Relaxed structures from a DFT study of O3 adsorbed on fluorinated α-Al2O3(1-102), with 8.2 terminal F and 8.2 bridging F per nm²

They can include metastable forms and reference structures, such as a clean host or a free molecule. Learned potentials proposed many of the starting structures, and made any amorphous part.

A slab (Al60F40O73), relaxed in r2SCAN+rVV10 with the first 60 atoms held:
173
Lattice="10.7983 0 0 0.6738 11.2722 0 0 0 29" pbc="T T F"
F 8.85 0.266 5
F 0.411 1.904 5.001
F 4.666 2.52 5.001
F 7.024 4.159 5.001
F 0.482 4.775 5.001
F 2.84 6.413 5.001
F 7.095 7.029 5
F 9.453 8.667 5.001
F 2.911 9.284 5.001
F 5.269 10.922 5.001
F 1.98 0.335 6.452
F 6.678 0.714 6.452
F 8.594 2.59 6.452
F 2.493 2.968 6.452
F 4.409 4.844 6.452
F 9.107 5.222 6.452
F 11.023 7.099 6.452
F 4.922 7.477 6.452
F 6.838 9.353 6.452
F 0.738 9.731 6.452
Al 8.525 0.551 6.565
Al 0.829 1.789 6.566
Al 4.34 2.805 6.566
Al 7.442 4.043 6.566
Al 10.954 5.06 6.566
Al 3.258 6.297 6.566
Al 6.769 7.314 6.565
Al 9.871 8.552 6.565
Al 2.585 9.569 6.565
Al 5.686 10.806 6.566
O 10.213 0.896 7.395
O 4.372 1.134 7.395
O 6.029 3.15 7.395
O 10.986 3.389 7.395
O 1.844 5.405 7.395
O 6.801 5.643 7.395
O 8.458 7.659 7.395
O 2.617 7.898 7.395
O 4.273 9.914 7.395
O 9.231 10.152 7.395
Al 2.865 0.33 8.176
Al 6.187 1.45 8.176
Al 9.479 2.585 8.176
Al 2.002 3.704 8.176
Al 5.295 4.839 8.176
Al 8.616 5.959 8.176
Al 1.11 7.094 8.176
Al 4.431 8.213 8.176
Al 7.724 9.348 8.176
Al 11.045 10.468 8.176
O 8.004 1.367 8.489
O 1.796 1.802 8.488
O 3.819 3.622 8.489
O 8.411 4.057 8.489
O 10.433 5.876 8.489
O 4.226 6.311 8.489
O 6.248 8.13 8.489
O 10.84 8.565 8.489
O 2.063 10.385 8.489
O 6.655 10.82 8.489
O 5.484 1.725 9.848
O 10.1 2.161 9.848
O 7.918 6.237 9.849
O 10.351 10.743 9.849
O 1.312 3.978 9.856
O 5.905 4.417 9.851
O 1.725 6.66 9.853
O 3.737 8.492 9.853
O 8.338 8.918 9.85
O 4.147 11.178 9.853
Al 8.589 0.926 10.197
Al 1.108 2.052 10.193
Al 4.41 3.181 10.191
Al 7.721 4.3 10.186
Al 11.019 5.434 10.188
Al 3.54 6.556 10.193
Al 6.835 7.697 10.19
Al 10.156 8.816 10.194
Al 2.645 9.954 10.193
Al 5.963 11.076 10.192
O 7.092 0.088 10.904
O 1.232 0.355 10.923
O 2.917 2.356 10.931
O 7.83 2.594 10.863
O 9.528 4.607 10.905
O 3.663 4.854 10.928
O 5.342 6.858 10.916
O 10.277 7.106 10.925
O 1.159 9.102 10.894
O 6.089 9.366 10.912
Al 3.033 0.65 11.65
Al 6.378 1.758 11.639
Al 9.634 2.884 11.617
Al 2.169 4.004 11.645
Al 5.478 5.153 11.628
Al 8.772 6.268 11.626
Al 1.285 7.414 11.628
Al 4.596 8.541 11.622
Al 7.903 9.667 11.629
Al 11.197 10.797 11.639
O 4.846 0.54 11.978
O 9.437 0.968 11.97
O 0.665 2.812 12
O 5.284 3.223 11.973
O 7.282 5.051 11.98
O 1.09 5.472 11.978
O 3.099 7.304 11.982
O 7.695 7.729 11.973
O 9.707 9.547 11.976
O 3.512 9.994 11.981
O 8.903 3.141 13.227
O 6.938 1.316 13.331
O 5.191 8.093 13.327
O 7.212 9.905 13.335
O 1.017 10.269 13.277
O 2.348 0.92 13.366
O 2.78 3.62 13.37
O 4.8 5.392 13.358
O 9.36 5.842 13.352
O 0.596 7.632 13.361
Al 5.489 0.118 13.639
Al 4.623 3.487 13.636
Al 7.941 4.553 13.638
Al 0.37 5.76 13.609
Al 3.747 6.884 13.64
Al 7.002 8.02 13.635
Al 2.786 10.271 13.645
Al 8.824 1.364 13.747
Al 1.126 2.334 13.704
Al 10.342 9.161 13.66
O 10.581 1.425 14.374
O 4.732 1.824 14.439
O 2.246 6.088 14.43
O 7.171 6.309 14.437
O 8.821 8.33 14.426
O 3 8.571 14.441
O 4.635 10.592 14.424
O 6.41 3.823 14.468
O 0.55 4.124 14.493
O 9.611 10.791 14.48
Al 2.324 4.384 15.059
Al 3.292 0.926 15.186
Al 8.826 6.677 15.197
Al 1.597 7.694 15.216
Al 4.677 8.942 15.246
Al 8.185 9.942 15.249
Al 6.436 2.125 15.282
Al 5.778 5.425 15.25
F 6.308 0.078 15.38
F 8.172 1.879 15.392
F 2.149 2.408 15.379
F 10.689 6.43 15.413
F 4.622 6.863 15.377
F 6.503 8.734 15.367
F 11.227 9.072 15.386
F 2.296 10.977 15.367
Al 11.234 11.227 15.362
F 4.067 4.276 15.464
F 8.939 4.712 15.519
Al 10.589 4.185 16.224
F 1.534 4.577 16.641
F 3.64 0.813 16.779
F 6.022 2.454 16.832
F 10.337 2.691 16.826
F 6.217 5.329 16.829
F 8.55 6.979 16.794
F 1.929 7.391 16.793
F 4.332 9.147 16.826
F 8.512 9.787 16.84
F 11.007 11.253 16.972
O 10.161 5.178 17.844
O 8.924 4.885 18.266
O 8.568 5.452 19.259

A slab (Al60F40O73), relaxed in r2SCAN+rVV10 with the first 60 atoms held:
173
Lattice="10.7983 0 0 0.6738 11.2722 0 0 0 29" pbc="T T F"
F 8.85 0.266 5
F 0.411 1.904 5.001
F 4.666 2.52 5.001
F 7.024 4.159 5.001
F 0.482 4.775 5.001
F 2.84 6.413 5.001
F 7.095 7.029 5
F 9.453 8.667 5.001
F 2.911 9.284 5.001
F 5.269 10.922 5.001
F 1.98 0.335 6.452
F 6.678 0.714 6.452
F 8.594 2.59 6.452
F 2.493 2.968 6.452
F 4.409 4.844 6.452
F 9.107 5.222 6.452
F 11.023 7.099 6.452
F 4.922 7.477 6.452
F 6.838 9.353 6.452
F 0.738 9.731 6.452
Al 8.525 0.551 6.565
Al 0.829 1.789 6.566
Al 4.34 2.805 6.566
Al 7.442 4.043 6.566
Al 10.954 5.06 6.566
Al 3.258 6.297 6.566
Al 6.769 7.314 6.565
Al 9.871 8.552 6.565
Al 2.585 9.569 6.565
Al 5.686 10.806 6.566
O 10.213 0.896 7.395
O 4.372 1.134 7.395
O 6.029 3.15 7.395
O 10.986 3.389 7.395
O 1.844 5.405 7.395
O 6.801 5.643 7.395
O 8.458 7.659 7.395
O 2.617 7.898 7.395
O 4.273 9.914 7.395
O 9.231 10.152 7.395
Al 2.865 0.33 8.176
Al 6.187 1.45 8.176
Al 9.479 2.585 8.176
Al 2.002 3.704 8.176
Al 5.295 4.839 8.176
Al 8.616 5.959 8.176
Al 1.11 7.094 8.176
Al 4.431 8.213 8.176
Al 7.724 9.348 8.176
Al 11.045 10.468 8.176
O 8.004 1.367 8.489
O 1.796 1.802 8.488
O 3.819 3.622 8.489
O 8.411 4.057 8.489
O 10.433 5.876 8.489
O 4.226 6.311 8.489
O 6.248 8.13 8.489
O 10.84 8.565 8.489
O 2.063 10.385 8.489
O 6.655 10.82 8.489
O 5.484 1.725 9.848
O 10.1 2.161 9.848
O 7.918 6.237 9.85
O 10.351 10.742 9.849
O 1.312 3.977 9.856
O 5.905 4.417 9.851
O 1.725 6.66 9.853
O 3.737 8.492 9.853
O 8.338 8.917 9.85
O 4.147 11.178 9.853
Al 8.589 0.926 10.197
Al 1.108 2.052 10.193
Al 4.41 3.181 10.191
Al 7.722 4.3 10.186
Al 11.018 5.434 10.188
Al 3.54 6.557 10.192
Al 6.835 7.697 10.19
Al 10.155 8.816 10.194
Al 2.645 9.954 10.194
Al 5.963 11.076 10.192
O 7.091 0.088 10.903
O 1.231 0.355 10.923
O 2.916 2.356 10.931
O 7.83 2.594 10.863
O 9.527 4.607 10.905
O 3.663 4.854 10.927
O 5.342 6.858 10.915
O 10.277 7.105 10.926
O 1.159 9.101 10.893
O 6.09 9.367 10.912
Al 3.033 0.65 11.65
Al 6.378 1.758 11.639
Al 9.633 2.883 11.618
Al 2.17 4.003 11.645
Al 5.478 5.153 11.628
Al 8.771 6.267 11.627
Al 1.286 7.413 11.627
Al 4.596 8.543 11.621
Al 7.902 9.667 11.63
Al 11.196 10.797 11.639
O 4.846 0.541 11.978
O 9.437 0.968 11.97
O 0.664 2.812 12.001
O 5.285 3.223 11.973
O 7.282 5.052 11.982
O 1.09 5.472 11.977
O 3.099 7.305 11.981
O 7.694 7.729 11.974
O 9.706 9.547 11.977
O 3.512 9.995 11.981
O 8.903 3.142 13.229
O 6.939 1.315 13.33
O 5.193 8.095 13.327
O 7.212 9.905 13.337
O 1.015 10.268 13.275
O 2.346 0.921 13.366
O 2.781 3.621 13.367
O 4.802 5.392 13.356
O 9.358 5.84 13.352
O 0.596 7.632 13.363
Al 5.49 0.12 13.641
Al 4.626 3.487 13.636
Al 7.941 4.553 13.64
Al 0.365 5.757 13.606
Al 3.751 6.884 13.637
Al 7.005 8.02 13.638
Al 2.783 10.275 13.644
Al 8.821 1.365 13.749
Al 1.123 2.333 13.706
Al 10.338 9.163 13.661
O 10.578 1.425 14.376
O 4.733 1.824 14.438
O 2.25 6.091 14.428
O 7.171 6.312 14.448
O 8.819 8.327 14.431
O 2.999 8.575 14.435
O 4.634 10.593 14.424
O 6.411 3.824 14.471
O 0.552 4.125 14.494
O 9.609 10.792 14.483
Al 2.326 4.384 15.051
Al 3.294 0.928 15.185
Al 8.819 6.673 15.215
Al 1.594 7.698 15.193
Al 4.676 8.943 15.244
Al 6.434 2.129 15.291
Al 5.774 5.425 15.254
Al 8.184 9.942 15.252
F 6.309 0.077 15.381
F 8.17 1.881 15.396
F 2.151 2.411 15.377
F 10.695 6.424 15.41
F 4.615 6.868 15.371
F 6.502 8.737 15.372
F 11.223 9.072 15.382
F 2.291 10.977 15.365
Al 11.231 11.231 15.367
F 4.067 4.274 15.459
F 8.942 4.719 15.528
Al 10.59 4.194 16.228
F 1.548 4.589 16.637
F 3.628 0.806 16.78
F 5.992 2.447 16.833
F 10.376 2.694 16.826
F 6.188 5.347 16.833
F 8.622 7.002 16.819
F 1.896 7.41 16.786
F 4.317 9.141 16.823
F 8.518 9.785 16.842
F 11.007 11.242 16.978
O 10.022 5.087 17.853
O 10.752 6.115 18.287
O 10.326 6.672 19.265

A slab (Al60F40O73), relaxed in r2SCAN+rVV10 with the first 60 atoms held:
173
Lattice="10.7983 0 0 0.6738 11.2722 0 0 0 29" pbc="T T F"
F 8.85 0.266 5
F 0.411 1.904 5.001
F 4.666 2.52 5.001
F 7.024 4.159 5.001
F 0.482 4.775 5.001
F 2.84 6.413 5.001
F 7.095 7.029 5
F 9.453 8.667 5.001
F 2.911 9.284 5.001
F 5.269 10.922 5.001
F 1.98 0.335 6.452
F 6.678 0.714 6.452
F 8.594 2.59 6.452
F 2.493 2.968 6.452
F 4.409 4.844 6.452
F 9.107 5.222 6.452
F 11.023 7.099 6.452
F 4.922 7.477 6.452
F 6.838 9.353 6.452
F 0.738 9.731 6.452
Al 8.525 0.551 6.565
Al 0.829 1.789 6.566
Al 4.34 2.805 6.566
Al 7.442 4.043 6.566
Al 10.954 5.06 6.566
Al 3.258 6.297 6.566
Al 6.769 7.314 6.565
Al 9.871 8.552 6.565
Al 2.585 9.569 6.565
Al 5.686 10.806 6.566
O 10.213 0.896 7.395
O 4.372 1.134 7.395
O 6.029 3.15 7.395
O 10.986 3.389 7.395
O 1.844 5.405 7.395
O 6.801 5.643 7.395
O 8.458 7.659 7.395
O 2.617 7.898 7.395
O 4.273 9.914 7.395
O 9.231 10.152 7.395
Al 2.865 0.33 8.176
Al 6.187 1.45 8.176
Al 9.479 2.585 8.176
Al 2.002 3.704 8.176
Al 5.295 4.839 8.176
Al 8.616 5.959 8.176
Al 1.11 7.094 8.176
Al 4.431 8.213 8.176
Al 7.724 9.348 8.176
Al 11.045 10.468 8.176
O 8.004 1.367 8.489
O 1.796 1.802 8.488
O 3.819 3.622 8.489
O 8.411 4.057 8.489
O 10.433 5.876 8.489
O 4.226 6.311 8.489
O 6.248 8.13 8.489
O 10.84 8.565 8.489
O 2.063 10.385 8.489
O 6.655 10.82 8.489
O 5.492 1.727 9.851
O 10.092 2.157 9.851
O 1.307 3.981 9.85
O 5.908 4.411 9.851
O 7.921 6.235 9.851
O 1.723 6.666 9.851
O 3.737 8.49 9.851
O 8.337 8.921 9.851
O 10.351 10.744 9.851
O 4.152 11.175 9.85
Al 8.59 0.929 10.192
Al 1.108 2.051 10.191
Al 4.405 3.184 10.191
Al 7.723 4.306 10.192
Al 11.019 5.439 10.192
Al 3.538 6.56 10.192
Al 6.834 7.692 10.192
Al 10.152 8.815 10.192
Al 2.65 9.947 10.192
Al 5.967 11.069 10.192
O 7.099 0.093 10.912
O 1.23 0.346 10.911
O 2.914 2.347 10.909
O 7.844 2.601 10.913
O 9.528 4.602 10.912
O 3.66 4.855 10.911
O 5.344 6.856 10.912
O 10.274 7.11 10.912
O 1.159 9.111 10.912
O 6.089 9.364 10.912
Al 3.037 0.643 11.632
Al 6.352 1.765 11.633
Al 9.651 2.897 11.633
Al 2.169 4.019 11.632
Al 5.466 5.151 11.633
Al 8.783 6.274 11.634
Al 1.282 7.406 11.634
Al 4.597 8.528 11.633
Al 7.896 9.661 11.633
Al 11.212 10.783 11.634
O 4.851 0.538 11.977
O 9.451 0.968 11.977
O 0.666 2.791 11.975
O 5.266 3.222 11.977
O 7.28 5.045 11.977
O 1.082 5.476 11.976
O 3.096 7.3 11.976
O 7.696 7.731 11.976
O 9.71 9.555 11.977
O 3.511 9.985 11.974
O 2.349 0.893 13.333
O 6.939 1.329 13.335
O 8.963 3.148 13.335
O 2.756 3.58 13.329
O 4.778 5.401 13.333
O 9.371 5.837 13.335
O 0.595 7.657 13.335
O 5.185 8.091 13.334
O 7.208 9.911 13.333
O 1.002 10.348 13.335
Al 1.285 2.365 13.648
Al 7 8.009 13.649
Al 2.818 10.265 13.65
Al 5.464 0.107 13.65
Al 8.755 1.244 13.65
Al 4.566 3.501 13.65
Al 7.894 4.618 13.651
Al 0.39 5.752 13.652
Al 3.709 6.87 13.65
Al 10.326 9.127 13.651
O 10.575 1.562 14.436
O 4.729 1.802 14.442
O 6.383 3.817 14.437
O 0.549 4.05 14.435
O 2.202 6.069 14.436
O 7.159 6.309 14.434
O 8.817 8.325 14.434
O 2.975 8.563 14.434
O 4.63 10.576 14.427
O 9.591 10.818 14.435
Al 3.323 0.906 15.273
Al 6.418 2.144 15.26
Al 9.932 3.16 15.259
Al 2.227 4.4 15.283
Al 5.748 5.417 15.262
Al 8.848 6.654 15.259
Al 1.564 7.669 15.263
Al 4.663 8.91 15.259
Al 8.178 9.924 15.261
Al 11.278 11.165 15.263
F 6.352 0.102 15.369
F 8.266 1.98 15.368
F 2.18 2.362 15.373
F 4.067 4.25 15.374
F 8.778 4.615 15.369
F 10.693 6.494 15.372
F 4.596 6.866 15.37
F 6.511 8.747 15.371
F 11.211 9.125 15.372
F 2.329 11.007 15.376
F 10.285 0.173 16.831
F 3.798 0.685 16.813
F 6.12 2.409 16.834
F 10.314 3.053 16.833
F 1.817 4.749 16.818
F 6.151 5.293 16.83
F 8.521 6.932 16.826
F 1.971 7.57 16.832
F 4.343 9.159 16.831
F 8.59 9.809 16.828
O 3.668 3.166 17.994
O 1.821 2.075 18.215
O 2.8 2.654 18.749
